Calculated properties

amorphous InGaZnO4 of low density (5.24 g/cm³), O atom (bonded to 2 In and 1 Zn; 3.59 Å from the defect) at an O vacancy holding one H (charge +1; as H on metal; the missing O was bonded to 1 In and 2 Zn; nearest metals In at 1.9 Å, Zn at 2.2 Å, Zn at 2.3 Å, Zn at 3.3 Å and In at 4.1 Å) / LAK on r2SCAN geometries (remark: such values missed their lab check; a learned potential made the glass; includes a lasting rearrangement of the glass) / NQCC C_Q for ¹⁷O: 2.26 MHz